DFT results

| formula | space group | theory | result |
|---|---|---|---|
| ZrCu | Cm | r²SCAN | electrons per atom (filled shells, Zr 4d) 3.2; band centre from the Fermi level (filled shells, Zr 4d) -1.84 eV; electrons per atom (filled shells, Cu 3d) 9.6; band centre from the Fermi level (filled shells, Cu 3d) -3.61 eV |
| La2Y2Rh3 | I213 | r²SCAN | electrons per atom (filled shells, Rh 4d) 8.4; band centre from the Fermi level (filled shells, Rh 4d) -2.43 eV |
| Mo2O2(PO4)(P2O7) | P-1 | r2SCAN+U | electrons per atom (filled shells, Mo 4d) 3.4; band centre from the valence band top (filled shells, Mo 4d) -5.19 eV; electrons per atom (filled shells, P 3p) 1.0; band centre from the valence band top (filled shells, P 3p) -6.48 eV; electrons per atom (filled shells, O 2p) 4.9; band centre from the valence band top (filled shells, O 2p) -4.09 eV |
| ZrMnAl2 | Cmcm | r²SCAN | electrons per atom (filled shells, Zr 4d) 3.1; band centre from the Fermi level (filled shells, Zr 4d) -2.13 eV; electrons per atom (filled shells, Mn 3d) 5.7; band centre from the Fermi level (filled shells, Mn 3d) -2.97 eV; electrons per atom (filled shells, Al 3p) 2.4; band centre from the Fermi level (filled shells, Al 3p) -3.17 eV |
| Ba4Cu3Ga | Pmm2 | r²SCAN | electrons per atom (filled shells, Ga 4p) 3.3; band centre from the Fermi level (filled shells, Ga 4p) -1.25 eV |
| LaTi(PO4)2 | C2 | r2SCAN+U | electrons per atom (filled shells, La 5d) 1.0; band centre from the valence band top (filled shells, La 5d) -5.48 eV; electrons per atom (filled shells, La 4f) 0.2; band centre from the valence band top (filled shells, La 4f) -4.29 eV; electrons per atom (filled shells, Ti 3d) 2.1; band centre from the valence band top (filled shells, Ti 3d) -3.07 eV |
| BaCaSi | P-62m | r²SCAN | electrons per atom (filled shells, Ba 5p) 6.0; band centre from the Fermi level (filled shells, Ba 5p) -13.99 eV; electrons per atom (filled shells, Si 3p) 4.4; band centre from the Fermi level (filled shells, Si 3p) -1.29 eV |
| WNi6Zn | P4/mmm | r²SCAN | electrons per atom (filled shells, W 5d) 5.1; band centre from the Fermi level (filled shells, W 5d) -4.14 eV; electrons per atom (filled shells, Ni 3d) 8.9; band centre from the Fermi level (filled shells, Ni 3d) -2.32 eV; electrons per atom (filled shells, Zn 3d) 10; band centre from the Fermi level (filled shells, Zn 3d) -7.47 eV |
| C5H9Cl2N3 | P21/c | r2SCAN+rVV10 | electrons per atom (filled shells, C 2p) 2.8; band centre from the valence band top (filled shells, C 2p) -5.27 eV; electrons per atom (filled shells, H 1s) 0.6; band centre from the valence band top (filled shells, H 1s) -6.77 eV; electrons per atom (filled shells, N 2p) 3.6; band centre from the valence band top (filled shells, N 2p) -7.11 eV |
| NbGaAl | Cmcm | r²SCAN | electrons per atom (filled shells, Nb 4d) 4.4; band centre from the Fermi level (filled shells, Nb 4d) -2.12 eV; electrons per atom (filled shells, Ga 4s) 1.0; band centre from the Fermi level (filled shells, Ga 4s) -6.70 eV; electrons per atom (filled shells, Ga 4p) 2.1; band centre from the Fermi level (filled shells, Ga 4p) -3.35 eV |
| YSc2Cu4Ge2Si2 | Immm | r²SCAN | electrons per atom (filled shells, Ge 4s) 1.4; band centre from the Fermi level (filled shells, Ge 4s) -9.14 eV; electrons per atom (filled shells, Ge 4p) 3.2; band centre from the Fermi level (filled shells, Ge 4p) -3.08 eV; electrons per atom (filled shells, Si 3p) 3.5; band centre from the Fermi level (filled shells, Si 3p) -3.40 eV |
| Na4LiBi5 | P4/mmm | r2SCAN+rVV10 | electrons per atom (filled shells, Bi 6s) 1.9; band centre from the Fermi level (filled shells, Bi 6s) -10.67 eV; electrons per atom (filled shells, Bi 6p) 3.7; band centre from the Fermi level (filled shells, Bi 6p) -2.22 eV |
| La2Ag4Zn5 | Fmmm | r²SCAN | electrons per atom (filled shells, La 5d) 2.7; band centre from the Fermi level (filled shells, La 5d) -2.05 eV; electrons per atom (filled shells, La 4f) 0.2; band centre from the Fermi level (filled shells, La 4f) -1.86 eV; electrons per atom (filled shells, Ag 4d) 9.8; band centre from the Fermi level (filled shells, Ag 4d) -5.31 eV |
| C13H21BrN2O | P-1 | r2SCAN+rVV10 | electrons per atom (filled shells, N 2p) 3.2; band centre from the valence band top (filled shells, N 2p) -6.25 eV; electrons per atom (filled shells, Br 4p) 5.7; band centre from the valence band top (filled shells, Br 4p) -0.18 eV |
| TiRhIn | P-62m | r²SCAN | electrons per atom (filled shells, In 5p) 2.4; band centre from the Fermi level (filled shells, In 5p) -3.02 eV |
| Sc2CoInC | P4/mmm | r²SCAN | electrons per atom (filled shells, Sc 3d) 1.9; band centre from the Fermi level (filled shells, Sc 3d) -2.34 eV; electrons per atom (filled shells, Co 3d) 7.6; band centre from the Fermi level (filled shells, Co 3d) -2.70 eV; electrons per atom (filled shells, In 5s) 1.3; band centre from the Fermi level (filled shells, In 5s) -6.25 eV |
| CdZnS2 | Pna21 | r²SCAN | electrons per atom (filled shells, Cd 4d) 10; band centre from the valence band top (filled shells, Cd 4d) -7.67 eV; electrons per atom (filled shells, Zn 3d) 10; band centre from the valence band top (filled shells, Zn 3d) -5.98 eV; electrons per atom (filled shells, S 3p) 5.2; band centre from the valence band top (filled shells, S 3p) -2.26 eV |
| Ba2CuO2Se | P4/mmm | r²SCAN | electrons per atom (filled shells, Se 4p) 5.4; band centre from the Fermi level (filled shells, Se 4p) -1.02 eV |
| MnH2P2O7 | C2/c | r2SCAN+U | electrons per atom (filled shells, Mn 3d) 5.1; band centre from the valence band top (filled shells, Mn 3d) -1.84 eV; electrons per atom (filled shells, H 1s) 0.4; band centre from the valence band top (filled shells, H 1s) -8.80 eV; electrons per atom (filled shells, P 3p) 1.1; band centre from the valence band top (filled shells, P 3p) -6.74 eV |
| C19H24Cl2N2O9 | P1 | r2SCAN+rVV10 | electrons per atom (filled shells, N 2p) 3.4; band centre from the valence band top (filled shells, N 2p) -6.68 eV; electrons per atom (filled shells, Cl 3p) 1.4; band centre from the valence band top (filled shells, Cl 3p) -7.62 eV |
| NiAuIn4 | P4/mmm | r²SCAN | electrons per atom (filled shells, In 5p) 2.1; band centre from the Fermi level (filled shells, In 5p) -3.46 eV |
| Ba9In3N2 | P63/mmc | r²SCAN | electrons per atom (filled shells, Ba 5p) 6.0; band centre from the Fermi level (filled shells, Ba 5p) -14.06 eV; electrons per atom (filled shells, In 5s) 1.7; band centre from the Fermi level (filled shells, In 5s) -4.70 eV; electrons per atom (filled shells, In 5p) 3.1; band centre from the Fermi level (filled shells, In 5p) -0.61 eV |
| HfCu6Ga6 | Immm | r²SCAN | electrons per atom (filled shells, Ga 4p) 2.4; band centre from the Fermi level (filled shells, Ga 4p) -4.05 eV |
| YGeSe | I4/mmm | r²SCAN | electrons per atom (filled shells, Y 4d) 1.9; electrons per atom (filled shells, Ge 4s) 1.5; band centre from the Fermi level (filled shells, Ge 4s) -7.92 eV; electrons per atom (filled shells, Ge 4p) 2.7; electrons per atom (filled shells, Se 4p) 4.6; band centre from the Fermi level (filled shells, Se 4p) -2.99 eV |
| La3Pd8Au | R3m | r²SCAN | electrons per atom (filled shells, La 5d) 2.1; band centre from the Fermi level (filled shells, La 5d) -2.95 eV; electrons per atom (filled shells, La 4f) 0.2; band centre from the Fermi level (filled shells, La 4f) -2.46 eV; electrons per atom (filled shells, Pd 4d) 9.3; band centre from the Fermi level (filled shells, Pd 4d) -2.92 eV |
| BaSr2Ca10 | Fmmm | r²SCAN | electrons per atom (filled shells, Ba 5p) 6.0; band centre from the Fermi level (filled shells, Ba 5p) -14.92 eV |
| MnVWO6 | P-1 | r2SCAN+U | electrons per atom (filled shells, Mn 3d) 5.1; band centre from the valence band top (filled shells, Mn 3d) -2.65 eV; electrons per atom (filled shells, V 3d) 2.9; band centre from the valence band top (filled shells, V 3d) -3.61 eV; electrons per atom (filled shells, W 5d) 3.0; band centre from the valence band top (filled shells, W 5d) -5.77 eV |
| Fr2PCl5 | I4mm | r2SCAN+rVV10 | electrons per atom (filled shells, P 3p) 2.4; electrons per atom (filled shells, Cl 3p) 5.5; band centre from the valence band top (filled shells, Cl 3p) -2.25 eV |
| BaAuScTe3 | C2/m | r2SCAN+rVV10 | electrons per atom (filled shells, Ba 5p) 6.0; band centre from the valence band top (filled shells, Ba 5p) -13.68 eV; electrons per atom (filled shells, Au 5d) 9.8; band centre from the valence band top (filled shells, Au 5d) -4.19 eV; electrons per atom (filled shells, Sc 3d) 1.7; band centre from the valence band top (filled shells, Sc 3d) -2.71 eV |
| Ag3PaCl8 | C222 | r2SCAN+rVV10 | electrons per atom (filled shells, Ag 4d) 9.9; band centre from the valence band top (filled shells, Ag 4d) -2.30 eV; electrons per atom (filled shells, Pa 6d) 2.5; electrons per atom (filled shells, Pa 5f) 1.6; band centre from the valence band top (filled shells, Pa 5f) -2.48 eV; electrons per atom (filled shells, Cl 3p) 5.3 |
| Ca2AuGa7 | P-4m2 | r²SCAN | electrons per atom (filled shells, Au 5d) 9.6; band centre from the Fermi level (filled shells, Au 5d) -5.18 eV; electrons per atom (filled shells, Ga 4s) 1.1; band centre from the Fermi level (filled shells, Ga 4s) -6.85 eV; electrons per atom (filled shells, Ga 4p) 2.4; band centre from the Fermi level (filled shells, Ga 4p) -3.57 eV |
| Mg3RhCu2In3 | P-62m | r²SCAN | electrons per atom (filled shells, In 5p) 2.8; band centre from the Fermi level (filled shells, In 5p) -3.21 eV |